Computed values

r²SCAN run on Zr6CrSb2 in P-62m finished: a-axis lattice constant = 7.787 Å, lattice parameter c = 3.691 Å, crystallographic density Dx = 7.220 g/cc, average nearest-neighbor distance = 2.838 Å
r²SCAN run on SrZnBiF in P4/nmm, +0.5% biaxial strain parallel to (001) finished: a-axis lattice constant = 4.390 Å, lattice parameter c = 9.492 Å, crystallographic density Dx = 6.915 g/cc, average nearest-neighbor distance = 2.670 Å, shortest Sr–neighbor distance in the first coordination shell = 2.534 Å, largest Sr–ligand distance in the first coordination shell = 2.534 Å
r²SCAN run on Au2InPd7Sn2 in Cm finished: a-axis lattice constant = 6.020 Å, unit-cell parameter b = 9.141 Å, lattice parameter c = 7.456 Å, crystallographic density Dx = 12.32 g/cc, average nearest-neighbor distance = 2.758 Å, angle between the a and c axes of the conventional cell = 101.6 °
r²SCAN run on Ca2Ga2O5 in Ima2, +2.4% uniaxial strain along [010] finished: a-axis lattice constant = 14.44 Å, unit-cell parameter b = 5.723 Å, lattice parameter c = 5.353 Å, crystallographic density Dx = 4.498 g/cc, average nearest-neighbor distance = 1.988 Å, shortest Ga–neighbor distance in the first coordination shell = 1.827 Å
r²SCAN run on Ti2MoGe6 in C222, -0.5% biaxial strain parallel to (001) finished: a-axis lattice constant = 4.866 Å, unit-cell parameter b = 8.446 Å, lattice parameter c = 6.720 Å, crystallographic density Dx = 7.545 g/cc, average nearest-neighbor distance = 2.634 Å, shortest Mo–neighbor distance in the first coordination shell = 2.649 Å
r²SCAN run on TiZrCN in P4/mmm finished: a-axis lattice constant = 3.158 Å, lattice parameter c = 4.522 Å, crystallographic density Dx = 6.079 g/cc, average nearest-neighbor distance = 2.233 Å
GGA-PBEsol run on Y3Fe2B2N3 in I4/mmm, no spin finished: a-axis lattice constant = 3.407 Å, lattice parameter c = 20.18 Å, crystallographic density Dx = 6.267 g/cc, average nearest-neighbor distance = 1.974 Å
HSE run on RbLiGeF6 in P312, +3% biaxial strain in the (11-20) plane finished: a-axis lattice constant = 5.283 Å, lattice parameter c = 6.262 Å, crystallographic density Dx = 3.144 g/cc, average nearest-neighbor distance = 1.950 Å, shortest Li–neighbor distance in the first coordination shell = 2.020 Å, largest Li–ligand distance in the first coordination shell = 2.098 Å